Computed values

HSE06 gives V_O defect in the interface region of Al2O3 on Al0.25Ga0.75N(0001) (3.2 Å deep in a-Al2O3 on N-face Al0.25Ga0.75N (000-1), interface 2, 3 Al neighbours) (remark: one site in one model; this method missed its lab check) a transition level above valence band of Al0.25Ga0.75N (+1/0) of 3.42 eV, a transition level below conduction band of Al0.25Ga0.75N (+1/0) of 0.29 eV, a transition level above valence band of amorphous Al2O3 (+1/0) of 4.20 eV and a transition level below conduction band of amorphous Al2O3 (+1/0) of 1.24 eV.